According to PW91, CuAu-ordered GaSb0.5As0.5 (space group No. 115) (+0.75% equibiaxial strain in (100)) (remark: without LO-TO splitting) has a highest zone-center phonon of 232 cm⁻¹. At the MACE-MPA-0 (machine-learned potential) level, rhombohedral YAlO3 (space group No. 155) (remark: without LO-TO splitting) shows a highest zone-center phonon of 676 cm⁻¹. According to MACE-MPA-0 (machine-learned potential), monoclinic In5AlP6 (space group No. 8) (remark: without LO-TO splitting) has a highest zone-center phonon of 388 cm⁻¹. According to MACE-MPA-0 (machine-learned potential), orthorhombic ScVSi2 (space group No. 51) (remark: without LO-TO splitting) has a highest zone-center phonon of 353 cm⁻¹.